{"compound": "amorphous Al2O3 with 7.2 F per nm²", "system": "Cl atom (in BCl2; bonded to B; Cl-B 1.75 Å) of reacted BCl3 (split into BCl2 (on O) and Cl (on Al)), coverage 0.90 per nm²", "method": "r²SCAN ΔSCF on r²SCAN+rVV10 geometries", "remark": "its lab check passed, but had no case like this; one small patch, and a learned potential made the glass; the surface is metastable, as it has a lower form; other products may be lower", "core-level Cl 2p3/2 binding energy (from the vacuum level of the adsorbate-free surface, calibrated to one measured line) [eV]": 205.95}